Relaxed structures from a DFT study of Li on Be's site next to interstitial H in BeO (P63mc)

They can include metastable forms, forms that only their symmetry keeps from distorting, and reference structures, such as a clean host or a free molecule. Many lattices were held, and may come from another functional. Learned potentials proposed many of the starting structures, and made any amorphous part.

A supercell with the defect (51 Be, 1 H, 1 Li and 52 O atoms), relaxed in r2SCAN:
105
Lattice="2.6907 -9.321 0 -9.4176 2.3303 0 0 -4.6605 -8.7411" pbc="T T T"
Be -6.723 -10.095 -8.733
Be 1.353 -10.106 -8.738
Be -5.382 -7.768 -8.736
Be 0.004 -7.835 -8.716
Be -1.402 -5.398 -8.717
Be -7.983 -3.058 -8.66
O -0.001 -12.428 -7.099
O -6.725 -10.096 -7.075
O -4.031 -10.095 -7.093
O -1.348 -10.094 -7.096
O 1.35 -10.1 -7.08
O -5.384 -7.77 -7.078
O -2.688 -7.764 -7.093
O -0.001 -7.768 -7.088
O -6.725 -5.434 -7.092
O -4.034 -5.437 -7.094
O -1.348 -5.438 -7.088
O -8.055 -3.102 -7.059
O -5.377 -3.107 -7.089
Be -2.69 -10.874 -6.555
Be -0.009 -10.876 -6.566
Be -4.03 -8.545 -6.56
Be -1.35 -8.546 -6.551
Be 1.35 -8.539 -6.558
Be -5.38 -6.211 -6.56
Be -2.697 -6.217 -6.551
Be -4.034 -3.883 -6.556
Be -1.353 -3.882 -6.558
Be -6.728 -8.545 -6.527
Be 0 -6.212 -6.54
Be -6.71 -3.889 -6.538
Be -8.061 -1.546 -6.546
O -0.027 -10.877 -4.929
O -4.023 -8.55 -4.917
O -1.344 -8.544 -4.906
O 1.339 -8.519 -4.925
O -5.375 -6.201 -4.917
O -2.698 -6.22 -4.906
O -0.004 -6.208 -4.904
O -6.718 -3.89 -4.9
O -4.037 -3.881 -4.908
O -1.366 -3.9 -4.925
O -8.057 -1.57 -4.918
O -5.389 -1.556 -4.908
O -6.734 -8.547 -4.848
Be -1.364 -10.099 -4.367
Be 1.256 -10.046 -4.391
Be -2.685 -7.771 -4.364
Be -0.007 -7.755 -4.364
Be -5.318 -7.731 -4.377
Be -6.723 -5.44 -4.365
Be -4.033 -5.426 -4.365
Be -1.359 -5.446 -4.364
Be -0.002 -3.208 -4.387
Be -8.061 -3.121 -4.362
Be -5.38 -3.107 -4.365
Be -2.696 -3.104 -4.373
Be -6.728 -0.779 -4.366
Li -0.046 -1.58 -2.977
O 1.185 -10.005 -2.779
O -0.001 -3.292 -2.776
O -2.676 -7.772 -2.719
O -5.27 -7.704 -2.743
O -0.016 -7.741 -2.72
O -1.366 -5.461 -2.72
O -6.721 -5.45 -2.719
O -4.025 -5.413 -2.717
O -8.052 -3.143 -2.718
O -5.381 -3.109 -2.717
O -2.688 -3.097 -2.726
O -6.74 -0.779 -2.719
O -4.078 -0.778 -2.72
Be -4.031 -8.535 -2.194
Be -1.346 -8.544 -2.193
Be 1.323 -8.541 -2.203
Be -5.363 -6.215 -2.192
Be -2.695 -6.22 -2.189
Be -0.006 -6.21 -2.19
Be -6.719 -3.901 -2.185
Be -4.028 -3.871 -2.188
Be -1.34 -3.9 -2.202
Be -8.084 -1.581 -2.201
Be -5.399 -1.554 -2.186
Be -2.707 -1.532 -2.203
H -9.196 0.906 -1.33
O -1.342 -8.544 -0.536
O 1.347 -8.541 -0.531
O -5.373 -6.213 -0.517
O -2.691 -6.214 -0.533
O 0.001 -6.208 -0.531
O -6.722 -3.89 -0.527
O -4.032 -3.875 -0.531
O -1.343 -3.88 -0.534
O -8.073 -1.558 -0.529
O -5.387 -1.555 -0.529
O -2.689 -1.546 -0.534
O -6.723 0.781 -0.522
O 0.029 -1.537 -0.392
Be -2.678 -7.767 0
Be -0.002 -7.76 -0.007
Be -4.026 -5.424 -0.001
Be -1.349 -5.438 -0.005
Be -2.687 -3.1 -0.004
Be -6.726 -0.777 0
Be -4.042 -0.776 -0.004

A supercell with the defect (51 Be, 1 H, 1 Li and 52 O atoms), relaxed in HSE06:
105
Lattice="2.6907 -9.321 0 -9.4176 2.3303 0 0 -4.6605 -8.7411" pbc="T T T"
Be -6.723 -10.095 -8.733
Be 1.353 -10.106 -8.738
Be -5.382 -7.768 -8.736
Be 0.004 -7.834 -8.715
Be -1.401 -5.399 -8.715
Be -7.984 -3.059 -8.659
O -0.001 -12.428 -7.1
O -6.725 -10.096 -7.075
O -4.031 -10.094 -7.093
O -1.348 -10.094 -7.096
O 1.35 -10.099 -7.08
O -5.384 -7.77 -7.078
O -2.688 -7.764 -7.093
O -0.001 -7.769 -7.087
O -6.725 -5.434 -7.092
O -4.034 -5.436 -7.094
O -1.348 -5.437 -7.087
O -8.054 -3.102 -7.058
O -5.377 -3.106 -7.089
Be -2.69 -10.874 -6.555
Be -0.009 -10.876 -6.567
Be -4.03 -8.544 -6.56
Be -1.35 -8.546 -6.551
Be 1.35 -8.539 -6.558
Be -5.38 -6.21 -6.56
Be -2.697 -6.217 -6.551
Be -4.034 -3.883 -6.557
Be -1.353 -3.882 -6.558
Be -6.727 -8.545 -6.528
Be 0 -6.212 -6.54
Be -6.71 -3.889 -6.538
Be -8.061 -1.545 -6.546
O -0.028 -10.877 -4.93
O -4.022 -8.55 -4.917
O -1.344 -8.544 -4.906
O 1.339 -8.519 -4.925
O -5.376 -6.201 -4.918
O -2.698 -6.22 -4.906
O -0.005 -6.208 -4.904
O -6.718 -3.891 -4.9
O -4.037 -3.881 -4.909
O -1.366 -3.9 -4.926
O -8.057 -1.57 -4.918
O -5.389 -1.556 -4.908
O -6.734 -8.547 -4.849
Be -1.364 -10.099 -4.367
Be 1.257 -10.047 -4.391
Be -2.685 -7.771 -4.365
Be -0.007 -7.756 -4.364
Be -5.318 -7.732 -4.377
Be -6.723 -5.44 -4.365
Be -4.033 -5.427 -4.365
Be -1.359 -5.446 -4.364
Be -0.002 -3.207 -4.387
Be -8.062 -3.121 -4.363
Be -5.38 -3.107 -4.365
Be -2.696 -3.104 -4.373
Be -6.728 -0.78 -4.366
Li -0.047 -1.579 -2.979
O 1.184 -10.004 -2.78
O -0.001 -3.292 -2.777
O -2.676 -7.772 -2.719
O -5.27 -7.704 -2.743
O -0.016 -7.74 -2.72
O -1.366 -5.461 -2.72
O -6.721 -5.449 -2.719
O -4.025 -5.412 -2.717
O -8.052 -3.143 -2.718
O -5.381 -3.108 -2.717
O -2.688 -3.097 -2.726
O -6.74 -0.779 -2.719
O -4.078 -0.778 -2.721
Be -4.029 -8.535 -2.194
Be -1.346 -8.544 -2.192
Be 1.322 -8.539 -2.203
Be -5.362 -6.213 -2.192
Be -2.696 -6.221 -2.189
Be -0.006 -6.209 -2.19
Be -6.719 -3.901 -2.185
Be -4.028 -3.871 -2.188
Be -1.341 -3.902 -2.202
Be -8.083 -1.583 -2.201
Be -5.4 -1.554 -2.186
Be -2.709 -1.531 -2.203
H -9.196 0.906 -1.324
O -1.342 -8.545 -0.536
O 1.347 -8.541 -0.531
O -5.373 -6.213 -0.518
O -2.692 -6.215 -0.533
O 0.001 -6.208 -0.531
O -6.721 -3.89 -0.527
O -4.032 -3.875 -0.531
O -1.343 -3.88 -0.534
O -8.073 -1.558 -0.529
O -5.387 -1.555 -0.529
O -2.689 -1.546 -0.535
O -6.723 0.781 -0.522
O 0.029 -1.536 -0.389
Be -2.678 -7.767 0
Be -0.002 -7.76 -0.006
Be -4.026 -5.424 -0.001
Be -1.349 -5.438 -0.005
Be -2.688 -3.101 -0.004
Be -6.726 -0.777 0.001
Be -4.042 -0.776 -0.004

A supercell with the defect (51 Be, 1 H, 1 Li and 52 O atoms), relaxed in PBEsol:
105
Lattice="2.6907 -9.321 0 -9.4176 2.3303 0 0 -4.6605 -8.7411" pbc="T T T"
Be -2.674 -12.427 -8.739
Be -6.723 -10.093 -8.73
Be -4.024 -10.082 -8.739
Be 1.353 -10.105 -8.738
Be -5.381 -7.768 -8.732
Be 0.009 -7.818 -8.737
Be -6.722 -5.439 -8.738
Be -1.384 -5.402 -8.738
Be -7.977 -3.055 -8.645
O -0.002 -12.429 -7.102
O -6.725 -10.096 -7.074
O -4.03 -10.093 -7.091
O -1.348 -10.093 -7.098
O 1.349 -10.099 -7.08
O -5.385 -7.772 -7.075
O -2.689 -7.765 -7.094
O -0.001 -7.762 -7.099
O -6.722 -5.435 -7.09
O -4.034 -5.438 -7.093
O -1.343 -5.44 -7.1
O -8.052 -3.101 -7.05
O -5.375 -3.106 -7.088
Be -2.689 -10.873 -6.554
Be -0.01 -10.877 -6.569
Be -4.031 -8.543 -6.555
Be -1.348 -8.543 -6.556
Be 1.348 -8.536 -6.563
Be -5.379 -6.213 -6.556
Be -2.694 -6.217 -6.555
Be -4.033 -3.885 -6.556
Be -1.354 -3.886 -6.564
Be -6.73 -8.545 -6.523
Be 0 -6.211 -6.544
Be -6.707 -3.89 -6.534
Be -8.06 -1.544 -6.544
O -0.031 -10.88 -4.933
O -4.03 -8.55 -4.909
O -1.347 -8.544 -4.908
O 1.336 -8.516 -4.929
O -5.379 -6.209 -4.91
O -2.699 -6.222 -4.908
O -0.007 -6.207 -4.906
O -6.718 -3.893 -4.897
O -4.04 -3.885 -4.908
O -1.37 -3.904 -4.93
O -8.056 -1.571 -4.918
O -5.391 -1.557 -4.907
O -6.741 -8.551 -4.843
Be -1.365 -10.099 -4.367
Be 1.253 -10.046 -4.394
Be -2.689 -7.771 -4.365
Be -0.01 -7.755 -4.365
Be -5.335 -7.743 -4.364
Be -6.726 -5.442 -4.363
Be -4.036 -5.432 -4.365
Be -1.361 -5.447 -4.364
Be -0.005 -3.21 -4.389
Be -8.064 -3.122 -4.362
Be -5.38 -3.108 -4.363
Be -2.698 -3.106 -4.375
Be -6.73 -0.781 -4.362
Li -0.084 -1.6 -2.949
O 1.17 -9.996 -2.785
O -0.003 -3.308 -2.781
O -2.684 -7.775 -2.718
O -5.298 -7.72 -2.713
O -0.021 -7.737 -2.721
O -6.723 -5.451 -2.717
O -1.373 -5.465 -2.72
O -4.03 -5.419 -2.716
O -8.052 -3.147 -2.718
O -5.382 -3.11 -2.716
O -2.69 -3.098 -2.728
O -6.742 -0.782 -2.716
O -4.084 -0.779 -2.721
Be -4.03 -8.543 -2.185
Be -1.348 -8.545 -2.193
Be 1.318 -8.535 -2.203
Be -5.368 -6.211 -2.182
Be -2.7 -6.224 -2.186
Be -0.009 -6.207 -2.19
Be -6.719 -3.903 -2.183
Be -4.03 -3.873 -2.187
Be -1.346 -3.905 -2.202
Be -8.083 -1.588 -2.201
Be -5.402 -1.557 -2.183
Be -2.715 -1.533 -2.203
H -9.057 0.987 -1.351
O -1.341 -8.545 -0.537
O 1.349 -8.536 -0.536
O -5.371 -6.21 -0.512
O -2.691 -6.214 -0.532
O 0.001 -6.206 -0.532
O -6.721 -3.888 -0.526
O -4.032 -3.874 -0.531
O -1.342 -3.877 -0.538
O -8.068 -1.559 -0.533
O -5.384 -1.556 -0.528
O -2.686 -1.547 -0.539
O -6.719 0.78 -0.517
O 0.049 -1.524 -0.426
Be -0.002 -7.76 -0.008
Be -1.348 -5.434 -0.005
Be -2.686 -3.099 -0.005
Be -4.038 -0.776 -0.003

A supercell with the defect (51 Be, 1 H, 1 Li and 52 O atoms), relaxed in RPBE:
105
Lattice="2.6907 -9.321 0 -9.4176 2.3303 0 0 -4.6605 -8.7411" pbc="T T T"
Be -2.676 -12.427 -8.74
Be -6.723 -10.093 -8.731
Be 1.353 -10.105 -8.738
Be -5.381 -7.768 -8.733
Be 0.007 -7.825 -8.732
Be -6.723 -5.439 -8.739
Be -1.391 -5.4 -8.732
Be -7.978 -3.056 -8.651
O -0.001 -12.428 -7.102
O -6.725 -10.096 -7.074
O -4.03 -10.094 -7.092
O -1.348 -10.093 -7.098
O 1.35 -10.099 -7.08
O -5.385 -7.771 -7.076
O -2.689 -7.764 -7.094
O -0.001 -7.764 -7.096
O -6.723 -5.435 -7.091
O -4.034 -5.437 -7.094
O -1.344 -5.439 -7.097
O -8.053 -3.102 -7.053
O -5.376 -3.106 -7.088
Be -2.689 -10.874 -6.554
Be -0.009 -10.876 -6.569
Be -4.031 -8.544 -6.557
Be -1.348 -8.544 -6.555
Be 1.348 -8.537 -6.562
Be -5.379 -6.213 -6.557
Be -2.695 -6.217 -6.554
Be -4.033 -3.884 -6.556
Be -1.353 -3.885 -6.563
Be -6.729 -8.545 -6.524
Be 0 -6.212 -6.542
Be -6.708 -3.89 -6.535
Be -8.061 -1.544 -6.545
O -0.03 -10.88 -4.932
O -4.027 -8.551 -4.912
O -1.345 -8.544 -4.908
O 1.338 -8.517 -4.928
O -5.378 -6.207 -4.913
O -2.699 -6.221 -4.908
O -0.006 -6.207 -4.905
O -6.718 -3.892 -4.898
O -4.039 -3.884 -4.908
O -1.369 -3.902 -4.929
O -8.056 -1.57 -4.918
O -5.39 -1.557 -4.908
O -6.738 -8.549 -4.846
Be -1.364 -10.099 -4.367
Be 1.255 -10.046 -4.392
Be -2.687 -7.771 -4.365
Be -0.009 -7.755 -4.364
Be -5.33 -7.739 -4.369
Be -6.725 -5.441 -4.364
Be -4.035 -5.43 -4.365
Be -1.36 -5.447 -4.364
Be -0.004 -3.208 -4.388
Be -8.063 -3.122 -4.362
Be -5.38 -3.108 -4.364
Be -2.697 -3.105 -4.374
Be -6.729 -0.78 -4.363
Li -0.071 -1.593 -2.953
O 1.175 -9.999 -2.78
O -0.002 -3.302 -2.776
O -2.681 -7.774 -2.719
O -5.287 -7.714 -2.723
O -0.02 -7.738 -2.72
O -6.722 -5.451 -2.717
O -1.371 -5.463 -2.72
O -4.028 -5.416 -2.716
O -8.051 -3.146 -2.718
O -5.382 -3.11 -2.716
O -2.689 -3.097 -2.727
O -6.742 -0.781 -2.716
O -4.082 -0.779 -2.721
Be -4.029 -8.54 -2.188
Be -1.346 -8.545 -2.193
Be 1.32 -8.535 -2.202
Be -5.366 -6.212 -2.186
Be -2.7 -6.224 -2.187
Be -0.008 -6.207 -2.19
Be -6.718 -3.903 -2.183
Be -4.029 -3.872 -2.187
Be -1.345 -3.904 -2.201
Be -8.082 -1.586 -2.2
Be -5.402 -1.557 -2.184
Be -2.713 -1.533 -2.203
H -9.101 0.961 -1.341
O -1.341 -8.545 -0.537
O 1.349 -8.537 -0.535
O -5.373 -6.211 -0.515
O -2.692 -6.215 -0.532
O 0.001 -6.206 -0.532
O -6.721 -3.889 -0.526
O -4.032 -3.875 -0.531
O -1.343 -3.878 -0.537
O -8.069 -1.559 -0.532
O -5.385 -1.556 -0.528
O -2.687 -1.547 -0.538
O -6.72 0.78 -0.52
O 0.041 -1.53 -0.417
Be -0.002 -7.76 -0.008
Be -4.025 -5.423 0.001
Be -1.349 -5.436 -0.005
Be -2.687 -3.1 -0.004
Be -4.039 -0.776 -0.004
